HSE06 run on ordered Hf₀.₅Zr₀.₅O₂ in Pc, hafnium-site silver (Ag_Hf), polar orthorhombic phase, Hf and Zr in alternate (001) planes, charge 0, spin 1/2, about C1 symmetry, nucleus: Zr with 7 O at 2.02 to 2.27 Å, 2.1 Å from the atom with the most spin (remark: not checked against measurements; the sign means little, as η is near 1) finished: CQ(⁹¹Zr) = -29.1 MHz, electric field gradient asymmetry parameter = 0.90
RPBE run on a single Ru adatom on Au(111) under 3% of biaxial compression (remark: the same calculation in r2SCAN+rVV10 missed its lab check on metal adatoms) finished: Eb of the adatom relative to the free atom (negative = bound) = -2.565 eV
detailed balance with unit sticking on rev-vdW-DF2 run on BH₂OC(CF₃)(CHC(CF₃)(O)) adsorbed on the Ir(100) surface (remark: this method missed its lab check on binding energies; a lower, chelated state may have been missed; some starts fell apart, so it may be short-lived) finished: log10 k_des (s⁻¹) at 200 °C = -1.4, log10 k_des (s⁻¹) at 300 °C = 2.2, log10 k_des (s⁻¹) at 400 °C = 4.6
r2SCAN run on an O vacancy with added 2 F near the interface of amorphous HfO2 on amorphous SiO2, 5.5 Å into the amorphous HfO2 from interface 1 (remark: one site in one model; shallow levels aren't counted) finished: stable charge q between the valence and conduction band edges of a-HfO₂ = 0.00 e
r²SCAN with half a core hole run on amorphous Ga-Zn mixed oxide with a molar Ga-to-Zn ratio of 1:1, O atom (neighbours Ga at 1.77 Å (which has 4 O), Ga at 1.78 Å (4 O)), non-defective cell, melt-quench realization 8, spectrum broadened by 1 eV, photon energies calibrated using the experimental ZnO peak (remark: such values missed their lab check; a learned potential made the glass) finished: onset energy of the oxygen K-edge NEXAFS spectrum at the 0.25 Mb level = 531.96 eV, center of mass of the O K-edge XAS spectrum between 528 and 548 eV = 539.01 eV, O K-edge XAS peak position (1st of 3 peaks) = 536.7 eV, E_peak (O K-edge XAS, 2nd of 3 peaks) = 542.2 eV, photon energy at the 3rd of 3 O K-edge absorption maxima = 545.2 eV
r2SCAN run on amorphous Ga-Zn mixed oxide with a molar Ga-to-Zn ratio of 5:1, 14 O atoms (those within 4 Å of the defect) at an O vacancy holding one H (charge +1; as H on metal; the missing O was bonded to 3 Ga; nearest metals Ga at 1.9 Å, Ga at 2.0 Å, Ga at 2.3 Å, Ga at 3.4 Å and Ga at 3.4 Å) (remark: not checked against measurements; a learned potential made the glass; without the cell's charged background, about 0.2 eV higher per unit of positive charge) finished: initial-state contribution to the mean oxygen 1s binding-energy shift from the same atoms in the absence of the defect = 0.16 eV
HSE06 run on trigonal YOF, yttrium-site iron (Fe_Y) finished: nearest-neighbour distance dNN of Fe (neighbour: O), charge +3 = 1.61 Å, Δr(Fe) from the lattice site, q = +3 = 0.72 Å, nearest-neighbour distance dNN of Fe (neighbour: O), charge +2 = 1.69 Å, Δr(Fe) from the lattice site, q = +2 = 0.70 Å, nearest-neighbour distance dNN of Fe (neighbour: O), charge +1 = 1.78 Å, Δr(Fe) from the lattice site, q = +1 = 0.63 Å
LAK on r²SCAN geometries run on amorphous In-Zn oxide (In:Zn = 5:1), Zn atom (bonded to 4 O; 2.66 Å from the defect) at interstitial H (charge -1; as H on metal; nearest metals In at 1.9 Å, In at 2.0 Å, Zn at 2.7 Å, In at 3.2 Å and In at 3.4 Å) (remark: such values missed their lab check; a learned potential made the glass; usually not the lowest form at this charge) finished: ⁶⁷Zn NQCC (C_Q) = -13.6 MHz
harmonic transition-state theory on optB88-vdW//rev-vdW-DF2 run on reaction cyclo[CH(SiI)CHCHCHCH]* → cyclo[CH(Si)CHCHCHCH]* + I* on Si-terminated C49-TiSi₂(021) (axes a < c < b) (remark: the same calculation in rev-vdW-DF2 missed its lab check on barriers; the barrier may be too low, as DFT didn't follow the whole path) finished: log10 k_fwd (s⁻¹) at 200 °C = 8.1, log10 k_fwd (s⁻¹) at 300 °C = 8.9, log10 k_fwd (s⁻¹) at 400 °C = 9.5, log10(k_rev/s⁻¹) at 300 °C, per site at unit coverages = 3.6
PBEsol run on α-cristobalite SiO2(101) with 4.9 single silanols per nm², band of the bend of OH bonded to Si (one mode per cell) at the reacting site after the step O-H* + Hf(OEt)4 → O-Hf(OEt)3* + EtOH, 1.6 nm² cell (remark: not checked against measurements; the product may have lower forms) finished: surface-normal component of the infrared intensity per cell = 0.0 km/mol
optB88-vdW//rev-vdW-DF2 run on the reaction Rh(EtCp)(cod)* → Rh(cyclo[CH2CH2CHCHCH2CHCHCH])(EtCp)* + H* on Rh(111) precovered with 10.2 H per nm², 1.57 nm² cell, cod: 1,5-cyclooctadiene (remark: the same calculation in rev-vdW-DF2 missed its lab check on clean surfaces' barriers) finished: activation barrier relative to the adsorbed reactant = 0.59 eV, TS energy shift, covered minus clean surface, gas-referenced = 0.06 eV
optB88-vdW//rev-vdW-DF2 run on atomic Cl adsorbed on Si-terminated TaSi2(10-12) precovered with 7.9 Br per nm², 1.53 nm² cell (remark: the same calculation in rev-vdW-DF2 missed its lab check on clean surfaces; the surface itself rearranges; the layer rearranges into a lower form than its reference; may include a further rebuilding of the surface) finished: Ead (negative = bound) = -2.77 eV, adsorption energy penalty vs. the clean surface (positive = weaker binding) = 0.80 eV
DD-PBE0 on HSE06 geometries run on InGaZnO₄ in P2/m, vacant oxygen site (Vac_O), Ga and Zn ordered in rows, charge +1, spin 1/2, on the O site with 3 In and 1 Zn at a mean 2.12 Å, about Cs symmetry, nucleus: In with 6 O at 2.15 to 2.21 Å, 5.81 Å from the atom with the most spin (remark: this charge is never the stable one; the isotropic part lacks core polarization) finished: isotropic part of the ¹¹⁵In hyperfine interaction = 45.7 MHz, anisotropic ¹¹⁵In hyperfine interaction constant b (A∥ = a + 2b) = 0.41 MHz
r²SCAN on HSE06 geometries run on w-AlN, titanium–hafnium complex (Ti_Al–Hf_Al), charge +1, spin 1/2, about Cs symmetry, nucleus: Hf with 5 N at 2.01 to 2.90 Å, part of the defect, 3.15 Å from the atom with the most spin finished: site spin magnetisation (Voronoi-cell integration) = 0.047 electrons
HSE06 on r²SCAN geometries run on amorphous In-Zn oxide (In:Zn = 2:1), O atom (bonded to 4 In and 1 Zn; to 3 In and 1 Zn without the defect; 3.40 Å from the defect) at an O vacancy holding one H (charge -1; as H on metal; the missing O was bonded to 3 In and 1 Zn; nearest metals In at 1.8 Å, In at 2.3 Å, Zn at 2.7 Å, In at 3.7 Å and In at 3.8 Å) (remark: such values missed their lab check; a learned potential made the glass; it may ionize in a larger cell; metals trap two of the electrons, and in HSE06 such forms are almost never as stable as charge +1) finished: ¹⁷O C_Q = -1.52 MHz
LAK ΔSCF on r²SCAN geometries run on amorphous In-Zn oxide (In:Zn = 1:1), Zn atom (neighbours O at 1.95, 1.95 and 2.08 Å; H at 1.61 Å; nearest metal Zn at 2.72 Å; 1.61 Å from the defect) at interstitial H (charge -1; as H on metal; nearest metals Zn at 1.6 Å, Zn at 1.6 Å, In at 2.9 Å, In at 2.9 Å and In at 3.2 Å) (remark: not checked against measurements; a learned potential made the glass; usually not the lowest form at this charge; includes a lasting rearrangement of the glass; without the cell's charged background, about 0.2 eV higher per unit of positive charge) finished: Zn 2p chemical shift in binding energy, referenced to the average of all Zn sites in the defect-free film = 0.10 eV